Simulation summary

•Si≡(Ge,O,Si) dangling bond near the interface of the HfO₂/SiO₂/Si₀.₅Ge₀.₅(001) stack with the Si₀.₅Ge₀.₅ strained to Si, Si₀.₅Ge₀.₅ side of interface 4, the lower (001) face of Si₀.₅Ge₀.₅ against SiO₂, 0.4 Å in | hybrid DFT (HSE06) (remark: one site in one model; one charge is only metastable; this method failed its lab check on Si and SiC) | transition level above valence band of Si0.5Ge0.5 (+1/0) -0.17 eV
Ge dangling bond backed by two Si and one Ge near the interface of SiO₂ on relaxed Si₀.₅Ge₀.₅(001), located in Si₀.₅Ge₀.₅, interface 1 at a distance of 1.4 Å | TASK (remark: one site in one model; the same calculation in HSE06 failed its lab check on Si and SiC) | transition level above valence band of Si0.5Ge0.5 (0/-1) 0.51 eV
a Ge vacancy near the interface of pseudomorphic Si0.5Ge0.5 on Si(001), 2.1 Å into the Si0.5Ge0.5 from interface 1, at a site bonded to 2 Ge + 2 Si | TASK (remark: one site in one model; the same calculation in HSE06 missed its lab check) | transition level above valence band of Si0.5Ge0.5 (0/-1) 0.15 eV | transition level above valence band of Si0.5Ge0.5 (-1/-2) 0.28 eV